DFT results

the gas-phase dissociation Sb(iPr)Cl2 → Sb(iPr)Cl + Cl was studied in B2GP-PLYP-D3(BJ)//ωB97X-D3(BJ) (remark: not checked against measurements), where its bond dissociation energy at 0 K equals 3.43 eV.

Within CCSD(T)//ωB97X-D3(BJ), the gas-phase bond fission of CClI yielding CCl + I (remark: not checked against measurements) is found to have a bond dissociation energy at 0 K of 1.90 eV.

Within PBE0-D3(BJ)//ωB97X-D3(BJ), the gas-phase dissociation HiPr-amd → CH3CHNC(CH3)NHCH(CH3)2 + CH3 (parent molecule: N,N'-diisopropylacetamidine) (remark: not checked against measurements) is found to have a bond dissociation energy at 0 K of 2.99 eV.

gas-phase TaF5(NH3) fragmentation yielding TaF5 and NH3 was studied in PBE0-D3(BJ)//ωB97X-D3(BJ) (remark: not checked against measurements), where its bond dissociation energy at 0 K equals 1.28 eV.

the gas-phase dissociation In(allyl)Me → In(allyl) + CH3 was studied in ωB97M-V//ωB97X-D3(BJ) (remark: not checked against measurements; a structure keeps a stray imaginary mode), where its bond dissociation energy at 0 K equals 0.86 eV.

Within r2SCAN-D4//ωB97X-D3(BJ), the gas-phase dissociation Pd(PF3)3 → Pd(PF3)2 + PF3 (remark: not checked against measurements) is found to have a bond dissociation energy at 0 K of 1.14 eV.

the gas-phase bond fission of LuCl3 yielding LuCl2 + Cl was studied in ωB97M-V//ωB97X-D3(BJ) (remark: not checked against measurements), where its bond dissociation energy at 0 K equals 5.23 eV.

the gas-phase dissociation InH3(CO) → InH2(CO) + H was studied in ωB97M-V//ωB97X-D3(BJ) (remark: not checked against measurements), where its bond dissociation energy at 0 K equals 3.11 eV.

Within PBE0-D3(BJ)//ωB97X-D3(BJ), the gas-phase bond fission of LaCl3(C2H4) yielding LaCl2(C2H4) + Cl (remark: not checked against measurements) is found to have a bond dissociation energy at 0 K of 4.59 eV.

the gas-phase bond fission of GaFCl2 yielding GaFCl + Cl was studied in r2SCAN-D4//ωB97X-D3(BJ) (remark: not checked against measurements), where its bond dissociation energy at 0 K equals 4.07 eV.

Within ωB97M-V//ωB97X-D3(BJ), the gas-phase dissociation InCl(NH3) → In(NH3) + Cl (remark: not checked against measurements) is found to have a bond dissociation energy at 0 K of 4.58 eV.

Within B2GP-PLYP-D3(BJ)//ωB97X-D3(BJ), the gas-phase dissociation MoCl5(NHMe2) → MoCl4(NHMe2) + Cl (remark: not checked against measurements) is found to have a bond dissociation energy at 0 K of 1.97 eV.

Within PBE0-D3(BJ)//ωB97X-D3(BJ), gas-phase AgCl(C2H4) fragmentation yielding AgCl and C2H4 (remark: not checked against measurements) is found to have a bond dissociation energy at 0 K of 1.17 eV.

Within r2SCAN-D4//ωB97X-D3(BJ), the gas-phase dissociation AlMe(tBu) → Al(tBu) + CH3 (remark: not checked against measurements) is found to have a bond dissociation energy at 0 K of 2.03 eV.

the gas-phase dissociation HfCl3(O2CH) → HfCl2(O2CH) + Cl was studied in r2SCAN-D4//ωB97X-D3(BJ) (remark: not checked against measurements), where its bond dissociation energy at 0 K equals 5.20 eV.

the gas-phase bond fission of AcOH yielding CH2C(O)OH + H (parent molecule: acetic acid) was studied in B2GP-PLYP-D3(BJ)//ωB97X-D3(BJ) (remark: not checked against measurements), where its bond dissociation energy at 0 K equals 4.11 eV.